Computed values

Formula, Space group, Case, Method, Result
CsRbNbCl4Br2, I-4m2, -, TPSS, average DOS within approximately ±0.4 eV of the Fermi level 0.824 states/eV per atom
Co2CuAl3, P4/mmm, "(110) slab, 10.0 Å film", PBEsol, electron work function 4.8 eV
Mg6S5Se, C2/m, "S-site P (site 2 of 3), 1 in 20", BEEF-vdW, computed largest energy gap near the Fermi level 1.917 eV; computed gap between the highest occupied and lowest unoccupied levels 0.080 eV
BaI4, P-1, -, HLE17, computed VBM–CBM gap 1.7 eV